Task: estimate the TASK on r2SCAN geometries result for Mg-doped BP (F-43m, 6.7×10²⁰ cm⁻³, 1.56% of B sites substituted) (periodic neutral impurities, r2SCAN lattice of the undoped host, spin-orbit coupling neglected) (remark: not checked against measurements; its carriers are neither clearly free nor bound).
Answer: doping-induced conduction band edge shift (aligned at the host cores) 0.051 eV, Bloch spectral weight of the CB edge 96 % and atom-projected weight of Mg at the conduction band edge E_C 0.4 %

Q: What does r2SCAN with HSE06 band edges give for an As_i center in orthorhombic PbZrO3 (remark: a lower state may be missing; a further charge may be stable)?
A: The max. stable charge state q is 5 e and the minimum stable charge state is -3 e.

Task: estimate the G0W0@ωB97X-D3(BJ)//ωB97X-D3(BJ) result for gaseous Ba(OH)2 (name: dihydroxobarium).
Answer: negative of the energy of occupied level 1 relative to vacuum, counted from the highest, degenerate levels grouped 9.1 eV

Task: estimate the r2SCAN+rVV10 result for a C atom (in C4H10GaO3; bonded to 2 H, O and C) of the adsorbed product of the step O-GaEt2* + O3 → O-GaEt(CH2CH2-OOOH)* (earlier: GaEt3 binds at O-H and loses Et as C2H6) on hydroxylated β-Ga2O3(010) surface with 5.8 terminal and 5.8 bridging OH groups per nm² (surface concentration Γ = 0.73 nm⁻²) (remark: the product may have lower forms).
Answer: d(C–H) 1.09 Å, d(C–O) 1.45 Å, r(C-C) 1.51 Å and height relative to the topmost heavy atom of the surface before adsorption 1.8 Å

Q: What does RPBE give for an ordered alloy with Li on 1 of 16 Ru sites in Ru [P63/mmc] (neutral Ru15Li cell of symmetry P-6m2, in tension along [0001], other stresses relaxed) (remark: not checked against measurements; earlier instabilities weren't tested; the pure host has one before its peak)?
A: The ideal strength in tension (first peak of the true stress vs. strain curve) is 28.0 GPa, the engineering tensile strain at peak stress is 15 % and the change in ideal tensile strength relative to the pure host is -29.6 %.

Q: What does LAK on r2SCAN geometries give for an O atom (bonded to 3 In; 2.98 Å from the defect) at interstitial H (charge +1; as a hydroxyl; nearest metals Zn at 2.4 Å, Zn at 2.5 Å, In at 2.6 Å, In at 2.7 Å and In at 2.7 Å) in amorphous oxide of In and Zn in the atomic ratio 1:3 (remark: such values missed their lab check; a learned potential made the glass)?
A: The ¹⁷O C_Q is 4.31 MHz.

Task: estimate the r2SCAN result for the (C_Si + Sb_Si) complex in diamond cubic Si [Fd-3m] (net magnetization 1 μB (q = 0), 0 μB (q = -1)) (remark: one charge would lose its carrier to a band; from an extrapolated curve; such barriers missed their lab check, and real ones can be far lower).
Answer: Marcus barrier for electron capture in charge state 0 0.08 eV, classical activation energy for hole capture at charge -1, from the CC diagram 0.98 eV and Marcus-theory energy barrier to hole capture, initial charge -1 0.89 eV

Q: What does B3LYP-D4/C-PCM give for INT2 of the aqueous Si–N bond cleavage in the Si(NHSiH3)(OH)2–NHSiH3 silicon nitride model cluster by HF with H3O⁺ (3 further explicit waters, etchant at 1 mol/L, its parts already together, associative path; at this point: adduct)?
A: The entering group–reaction centre–leaving group bond angle is 176 deg.